r²SCAN run on Rb2CdZn2O4 (C2/m, No. 12) finished: mean atoms-in-molecules (AIM) charge on Rb = 0.83 e, mean atoms-in-molecules (AIM) charge on Cd = 1.17 e, mean atoms-in-molecules (AIM) charge on Zn = 1.18 e, mean atoms-in-molecules (AIM) charge on O = -1.30 e
r²SCAN run on Sc3PtCu2In3 (P-62m, No. 189) finished: mean atoms-in-molecules (AIM) charge on Sc = 1.56 e, mean atoms-in-molecules (AIM) charge on Pt = -1.62 e, mean atoms-in-molecules (AIM) charge on Cu = -1.20 e, mean atoms-in-molecules (AIM) charge on In = -0.22 e
r²SCAN+rVV10 run on Co2TaTe2 (Pnma, No. 62) finished: mean atoms-in-molecules (AIM) charge on Co = -0.36 e, mean atoms-in-molecules (AIM) charge on Ta = 1.32 e, mean atoms-in-molecules (AIM) charge on Te = -0.30 e
r²SCAN+U run on Rb2ZnNp3O12 (C2/m, No. 12) finished: mean atoms-in-molecules (AIM) charge on Rb = 0.93 e, mean atoms-in-molecules (AIM) charge on Zn = 1.47 e, mean atoms-in-molecules (AIM) charge on Np = 2.94 e, mean atoms-in-molecules (AIM) charge on O = -1.01 e
r²SCAN run on NiRh2S4 (Imma, No. 74) finished: mean atoms-in-molecules (AIM) charge on Ni = 0.69 e, mean atoms-in-molecules (AIM) charge on Rh = 0.49 e, mean atoms-in-molecules (AIM) charge on S = -0.42 e
r²SCAN run on Y5Pd6In11 (Cmmm, No. 65) finished: mean atoms-in-molecules (AIM) charge on Y = 1.68 e, mean atoms-in-molecules (AIM) charge on Pd = -1.14 e, mean atoms-in-molecules (AIM) charge on In = -0.14 e
r²SCAN run on Ba3Ni2Zn4 (C2/m, No. 12) finished: mean atoms-in-molecules (AIM) charge on Ba = 1.09 e, mean atoms-in-molecules (AIM) charge on Ni = -0.72 e, mean atoms-in-molecules (AIM) charge on Zn = -0.46 e
r²SCAN run on TaNi9Si2 (P4/mmm, No. 123) finished: mean atoms-in-molecules (AIM) charge on Ta = 1.37 e, mean atoms-in-molecules (AIM) charge on Ni = -0.24 e, mean atoms-in-molecules (AIM) charge on Si = 0.38 e
r²SCAN run on Nb3Ru2Au (P4/mmm, No. 123) finished: mean atoms-in-molecules (AIM) charge on Nb = 1.10 e, mean atoms-in-molecules (AIM) charge on Ru = -1.13 e, mean atoms-in-molecules (AIM) charge on Au = -1.03 e
r²SCAN run on Sr3Mg2In4 (C2/m, No. 12) finished: mean atoms-in-molecules (AIM) charge on Sr = 1.33 e, mean atoms-in-molecules (AIM) charge on Mg = 1.19 e, mean atoms-in-molecules (AIM) charge on In = -1.59 e
r²SCAN run on Sc3SiC (Pm-3m, No. 221) finished: mean atoms-in-molecules (AIM) charge on Sc = 1.54 e, mean atoms-in-molecules (AIM) charge on Si = -2.28 e, mean atoms-in-molecules (AIM) charge on C = -2.35 e
r²SCAN run on Ir4InB4 (P4_2/n, No. 86) finished: mean atoms-in-molecules (AIM) charge on Ir = -0.47 e, mean atoms-in-molecules (AIM) charge on In = 1.05 e, mean atoms-in-molecules (AIM) charge on B = 0.20 e
r²SCAN run on Na2ZnPH (P2_1/m, No. 11) finished: mean atoms-in-molecules (AIM) charge on Na = 0.83 e, mean atoms-in-molecules (AIM) charge on Zn = 0.53 e, mean atoms-in-molecules (AIM) charge on P = -1.55 e, mean atoms-in-molecules (AIM) charge on H = -0.64 e
r²SCAN+rVV10 run on C16H38Br2N2O2 (P-1, No. 2) finished: mean atoms-in-molecules (AIM) charge on C = 0.12 e, mean atoms-in-molecules (AIM) charge on H = 0.11 e, mean atoms-in-molecules (AIM) charge on O = -1.23 e, mean atoms-in-molecules (AIM) charge on N = -1.02 e, mean atoms-in-molecules (AIM) charge on Br = -0.74 e
r²SCAN+rVV10 run on C9H4BrNS3 (C2/c, No. 15) finished: mean atoms-in-molecules (AIM) charge on C = -0.03 e, mean atoms-in-molecules (AIM) charge on H = 0.10 e, mean atoms-in-molecules (AIM) charge on N = -1.26 e, mean atoms-in-molecules (AIM) charge on S = 0.38 e, mean atoms-in-molecules (AIM) charge on Br = 0.01 e
r²SCAN run on SrCaInAl (F-43m, No. 216) finished: mean atoms-in-molecules (AIM) charge on Sr = 1.24 e, mean atoms-in-molecules (AIM) charge on Ca = 1.31 e, mean atoms-in-molecules (AIM) charge on In = -1.31 e, mean atoms-in-molecules (AIM) charge on Al = -1.24 e
r²SCAN+rVV10 run on In4BiTe2 (I4_1/amd, No. 141) finished: mean atoms-in-molecules (AIM) charge on In = 0.45 e, mean atoms-in-molecules (AIM) charge on Bi = -0.33 e, mean atoms-in-molecules (AIM) charge on Te = -0.73 e
r²SCAN run on ZrPtIn (P-62c, No. 190) finished: mean atoms-in-molecules (AIM) charge on Zr = 1.70 e, mean atoms-in-molecules (AIM) charge on Pt = -1.86 e, mean atoms-in-molecules (AIM) charge on In = 0.16 e
r²SCAN+U run on MnSbF4 (I4_1/amd, No. 141) finished: mean atoms-in-molecules (AIM) charge on Mn = 1.53 e, mean atoms-in-molecules (AIM) charge on Sb = 1.66 e, mean atoms-in-molecules (AIM) charge on F = -0.80 e
r²SCAN+rVV10 run on U3HfSb5 (P6_3/mcm, No. 193) finished: mean atoms-in-molecules (AIM) charge on U = 1.39 e, mean atoms-in-molecules (AIM) charge on Hf = 1.27 e, mean atoms-in-molecules (AIM) charge on Sb = -1.09 e
r²SCAN run on Ti2CrNiRh2Al2 (P-4m2, No. 115) finished: mean atoms-in-molecules (AIM) charge on Ti = 1.38 e, mean atoms-in-molecules (AIM) charge on Cr = -0.10 e, mean atoms-in-molecules (AIM) charge on Ni = -0.94 e, mean atoms-in-molecules (AIM) charge on Rh = -2.39 e, mean atoms-in-molecules (AIM) charge on Al = 1.53 e
r²SCAN run on NbV4W3 (Pmmm, No. 47) finished: mean atoms-in-molecules (AIM) charge on Nb = 0.13 e, mean atoms-in-molecules (AIM) charge on V = 0.62 e, mean atoms-in-molecules (AIM) charge on W = -0.86 e
r²SCAN run on Sr3BN3 (P4/mmm, No. 123) finished: mean atoms-in-molecules (AIM) charge on Sr = 1.44 e, mean atoms-in-molecules (AIM) charge on B = 2.06 e, mean atoms-in-molecules (AIM) charge on N = -2.13 e
r²SCAN+U+rVV10 run on Fe(AsF3)2(AsF6)2 (P2_1/c, No. 14) finished: mean atoms-in-molecules (AIM) charge on Fe = 1.66 e, mean atoms-in-molecules (AIM) charge on As = 2.68 e, mean atoms-in-molecules (AIM) charge on F = -0.69 e